Simulation summary

unsupported 8-cation-layer Hf0.5Zr0.5O2 (100) slab cleaved from the tetragonal P42/nmc phase, indices based on a 3.6 × 3.6 × 5.2 Å unit cell, layered Hf/Zr ordering, 4 adsorbed H2O per face, 37 Å² surface cell / r2SCAN+rVV10 (remark: not checked against measurements) / effective CN in cation plane 1, numbered from the surface inward and averaged over both faces: 6.0 / effective CN in cation plane 2, numbered from the surface inward and averaged over both faces: 6.9 / effective CN in cation plane 3, numbered from the surface inward and averaged over both faces: 6.7 / effective CN in cation plane 4, numbered from the surface inward and averaged over both faces: 6.7
isolated slab with 2 metal-atom layers built from bulk ferroelectric Pca21 HfO2 in the (001) orientation, c as the polar axis, each termination takes up 2 H2O per cell of area 26 Å², terminations named for their as-cleaved polarity / r2SCAN+rVV10 (remark: not checked against measurements; the film left that phase as it relaxed, and what it became depends on the search) / eff. coordination no., cation layer 1 from the positive-polarization side: 6.7 / eff. coordination no., cation layer 2 from the positive-polarization side: 6.7
unsupported 2-cation-layer ZrO2 (001) slab cleaved from the tetragonal P42/nmc phase, indexing cell: 3.6 × 3.6 × 5.2 Å, adsorbates: none / r2SCAN+rVV10 (remark: not checked against measurements) / effective CN in cation plane 1, numbered from the surface inward and averaged over both faces: 4.3